Computed values

* trirutile ZnTa2O6(100) slab, d_slab = 9.5 Å: HSE06 hybrid DFT EA 3.86 eV
* CoFe in P-6m2, neutral V(Fe) center, 36-atom supercell, Co-rich conditions: SevenNet-0 (machine-learned potential) defect formation energy 1.32 eV